When 2L MoSe$_{2}$ (3R, AbA/BcB) (site order bottom to top, uppercase = anion, E$_{ext}$ = D/ε0 along +z (up), fixed ions) is calculated with r2SCAN+rVV10 (remark: not checked against measurements), the out-of-plane electronic polarizability per area over ε0 (slope of the potential step against the field) is 11.13 Å.
When an antiparallel WS$_{2}$-on-MoS$_{2}$ heterobilayer with AbA CbC stacking (stacking sequence read from the bottom, uppercase = anion, commensurately strained, vertical applied field E = D/ε_0, up is positive, frozen geometry) is calculated with HSE06 on r2SCAN+rVV10 geometries (remark: not checked against measurements), the out-of-plane electronic polarizability per area over ε0 (slope of the potential step against the field) is 10.09 Å.
When a 3-layer stack of H-MoTe2 in AbA BcB AbA stacking (sites lettered from the bottom, anions in capitals, in an applied vertical field D/ε0, positive upward, atoms held fixed) is calculated with HSE06 on r2SCAN+rVV10 geometries (remark: not checked against measurements), the out-of-plane electronic polarizability per area over ε0 (slope of the potential step against the field) is 18.74 Å.
We ran rev-vdW-DF2 on an H-type WSe$_{2}$/MoSe$_{2}$ heterobilayer with AbA/BaB stacking (bottom/top) (stacking sequence read from the bottom, uppercase = anion, commensurately strained, vertical applied field E = D/ε_0, up is positive, frozen geometry) (remark: not checked against measurements) and found that its out-of-plane electronic polarizability per area over ε0 (slope of the potential step against the field) is 11.35 Å.
When a 4-layer stack of WS2 in AbA BcB CaC AbA stacking (sites lettered from the bottom, anions in capitals, in an applied vertical field D/ε0, positive upward, atoms held fixed) is calculated with r2SCAN+rVV10 (remark: not checked against measurements), the out-of-plane electronic polarizability per area over ε0 (slope of the potential step against the field) is 20.41 Å.
When a 3-layer stack of BN in Ab Bc Ab stacking (site order bottom to top, uppercase = anion, E$_{ext}$ = D/ε0 along +z (up), fixed ions) is calculated with rev-vdW-DF2 (remark: not checked against measurements), the out-of-plane electronic polarizability per area over ε0 (slope of the potential step against the field) is 6.28 Å.
When a 4-layer stack of WSe2 in AbA BcB AbA BcB stacking (sites lettered from the bottom, anions in capitals, in an applied vertical field D/ε0, positive upward, atoms held fixed) is calculated with LDA (remark: not checked against measurements), the out-of-plane electronic polarizability per area over ε0 (slope of the potential step against the field) is 22.51 Å.
When a CuInP2S6-type monolayer of CuInP2Se6 in its polar form (the polar form is taken with its dipole pointing up, in an applied vertical field D/ε0, positive upward, atoms held fixed) is calculated with HSE06 on r2SCAN+rVV10 geometries (remark: not checked against measurements), the out-of-plane electronic polarizability per area over ε0 (slope of the potential step against the field) is 5.46 Å.
When 2L MoS$_{2}$ (3R, AbA/BcB) (site order bottom to top, uppercase = anion, E$_{ext}$ = D/ε0 along +z (up), fixed ions) is calculated with HSE06 on r2SCAN+rVV10 geometries (remark: not checked against measurements), the out-of-plane electronic polarizability per area over ε0 (slope of the potential step against the field) is 10.12 Å.
We ran HSE06 on r2SCAN+rVV10 geometries on an antiparallel bilayer of HfSe2 in AbC AcB stacking (sites lettered from the bottom, anions in capitals, in an applied vertical field D/ε0, positive upward, atoms held fixed) (remark: not checked against measurements) and found that its out-of-plane electronic polarizability per area over ε0 (slope of the potential step against the field) is 10.18 Å.
We ran r2SCAN+rVV10 on antiparallel bilayer PtS$_{2}$ with AbC AcB stacking (site order bottom to top, uppercase = anion, E$_{ext}$ = D/ε0 along +z (up), fixed ions) (remark: not checked against measurements) and found that its out-of-plane electronic polarizability per area over ε0 (slope of the potential step against the field) is 9.12 Å.
We ran GGA-PBEsol on an α-In2Se3-type monolayer of In2Se3 in its polar form (the polar form is taken with its fourfold metal below and sixfold above, in an applied vertical field D/ε0, positive upward, atoms held fixed) (remark: not checked against measurements) and found that its out-of-plane electronic polarizability per area over ε0 (slope of the potential step against the field) is 8.49 Å.
We ran HSE06 on r2SCAN+rVV10 geometries on a 3-layer stack of InSe in AbbA BccB AbbA stacking (site order bottom to top, uppercase = anion, E$_{ext}$ = D/ε0 along +z (up), fixed ions) (remark: not checked against measurements) and found that its out-of-plane electronic polarizability per area over ε0 (slope of the potential step against the field) is 21.45 Å.